| Formula | Space group | Functional | Remark | Result |
|---|---|---|---|---|
| LiN3 | C2/m | r2SCAN+rVV10 | - | minimum interband spacing to the next-higher band over near-edge electron states 0.80 eV; effective electron mass mn* in the direction of lowest mass 0.59 mₑ; electron effective mass in the heaviest direction 6.51 mₑ; absolute CBM offset between spin channels 0.00 eV; CB to CB+1 separation ΔE at the CBM k-point 2.28 eV; minimum energy spacing between the highest and second-highest valence bands near the band edge 0.16 eV |
| AlCdSbS | R3m, No. 160 | r2SCAN+rVV10 | - | minimum interband spacing to the next-higher band over near-edge electron states 1.94 eV; effective electron mass mn* in the direction of lowest mass 0.14 mₑ; electron effective mass in the heaviest direction 0.21 mₑ; absolute CBM offset between spin channels 0.00 eV; CB to CB+1 separation ΔE at the CBM k-point 2.02 eV; minimum energy spacing between the highest and second-highest valence bands near the band edge 0.00 eV |
| Sr₂SiS₄ | P2₁/m, No. 11 | r2SCAN+rVV10 | - | minimum interband spacing to the next-higher band over near-edge electron states 0.37 eV; effective electron mass mn* in the direction of lowest mass 0.54 mₑ; electron effective mass in the heaviest direction 1.69 mₑ; absolute CBM offset between spin channels 0.00 eV; CB to CB+1 separation ΔE at the CBM k-point 0.46 eV; minimum energy spacing between the highest and second-highest valence bands near the band edge 0.06 eV |
| zinc blende MgSe | - | r2SCAN+rVV10 | - | minimum interband spacing to the next-higher band over near-edge electron states 4.31 eV; effective electron mass mn* in the direction of lowest mass 0.22 mₑ; electron effective mass in the heaviest direction 0.22 mₑ; absolute CBM offset between spin channels 0.00 eV; CB to CB+1 separation ΔE at the CBM k-point 4.48 eV; minimum energy spacing between the highest and second-highest valence bands near the band edge 0.00 eV |
| LiAsF₆ | R3̄, No. 148 | r2SCAN+rVV10 | or more | minimum interband spacing to the next-higher band over near-edge electron states 5.00 eV; CB to CB+1 separation ΔE at the CBM k-point 5.00 eV |
| Sc₃BiS₆ | P2₁/m, No. 11 | r2SCAN+rVV10 | - | minimum interband spacing to the next-higher band over near-edge electron states 0.12 eV; effective electron mass mn* in the direction of lowest mass 0.51 mₑ; electron effective mass in the heaviest direction 7.99 mₑ; absolute CBM offset between spin channels 0.00 eV; CB to CB+1 separation ΔE at the CBM k-point 0.38 eV; minimum energy spacing between the highest and second-highest valence bands near the band edge 0.07 eV |
| MgMo2O4 | Fd-3m | r2SCAN+U+rVV10 | - | minimum interband spacing to the next-higher band over near-edge electron states 0.27 eV; effective electron mass mn* in the direction of lowest mass 0.55 mₑ; electron effective mass in the heaviest direction 0.55 mₑ; absolute CBM offset between spin channels 0.00 eV; CB to CB+1 separation ΔE at the CBM k-point 0.40 eV; minimum energy spacing between the highest and second-highest valence bands near the band edge 0.10 eV |
| CdHgMg₂Se₄ | I4̄2m, No. 121 | r2SCAN+rVV10 | - | minimum interband spacing to the next-higher band over near-edge electron states 2.14 eV; effective electron mass mn* in the direction of lowest mass 0.15 mₑ; electron effective mass in the heaviest direction 0.18 mₑ; absolute CBM offset between spin channels 0.00 eV; CB to CB+1 separation ΔE at the CBM k-point 2.21 eV; minimum energy spacing between the highest and second-highest valence bands near the band edge 0.00 eV |